hexagonal gadolinium sesquioxide, N on the O site (6-fold site), 1/18 substitution | DFT-PBEsol (remark: doubtful) | net μ_spin per cell: 83 Bohr magnetons | largest local spin magnetic moment μ_spin: 6.838 Bohr magnetons
LaCoN3 (C2/m), Fe on the Co site, 8.33% Fe doping | r2SCAN+rVV10 (remark: doubtful) | net μ_spin per cell: 1 Bohr magnetons | largest local spin magnetic moment μ_spin: 1.643 Bohr magnetons
cubic CaSiO3 perovskite (Pm-3m), Ir substituting for Si, 1 in 7 | r2SCAN+rVV10 | net μ_spin per cell: 1 Bohr magnetons | largest local spin magnetic moment μ_spin: 0.481 Bohr magnetons
Cs2NaFeBr6 (I4/mmm), Ra on the Cs site, 1/6 substitution | DFT-PBEsol (remark: not the ground state) | net μ_spin per cell: 14 Bohr magnetons | largest local spin magnetic moment μ_spin: 3.769 Bohr magnetons
GdNbO4 (C2/c), V substituting for Nb, 1 in 4 | DFT-PBEsol | net μ_spin per cell: 28 Bohr magnetons | largest local spin magnetic moment μ_spin: 6.877 Bohr magnetons
In6PAs5 (R3), neutral As antisite on the In site (site 4 of 4), periodic cell with 48 atoms | DFT-HSE06 | net μ_spin per cell: 0.000 Bohr magnetons | largest local spin magnetic moment μ_spin: 0.000 Bohr magnetons
Ba3W2O9 (R-3c), Cs on the Ba site, 1/6 substitution | DFT-PBEsol | net μ_spin per cell: 1 Bohr magnetons | largest local spin magnetic moment μ_spin: 0.277 Bohr magnetons
ZnSnSb2 (zinc tin antimonide) (I-42d), Ta on the Zn site, 1/8 substitution | DFT-PBEsol (remark: doubtful: the moment doesn't fit the electron count, so bands are partly filled on this k-mesh) | net μ_spin per cell: 1.626 Bohr magnetons | largest local spin magnetic moment μ_spin: 0.705 Bohr magnetons
Föppl-structure dilithium peroxide, Cu on the Li site (site 2 of 2), 6.25% Cu doping | r2SCAN+rVV10 (remark: doubtful) | net μ_spin per cell: 2 Bohr magnetons
half-Heusler TiPtGe, Re on the Ge site, 1/8 substitution | DFT-PBEsol | net μ_spin per cell: 1 Bohr magnetons | largest local spin magnetic moment μ_spin: 0.344 Bohr magnetons
Ba2AuP (R3m), S substituting for P, 1 in 7 | vdW-DF-cx (remark: doubtful) | net μ_spin per cell: 0.250 Bohr magnetons | largest local spin magnetic moment μ_spin: 0.002 Bohr magnetons
kagome-staircase nickel orthovanadate, Cu on the Ni site (site 2 of 2), 1/6 substitution | r2SCAN+rVV10 | net μ_spin per cell: 11 Bohr magnetons | largest local spin magnetic moment μ_spin: 1.639 Bohr magnetons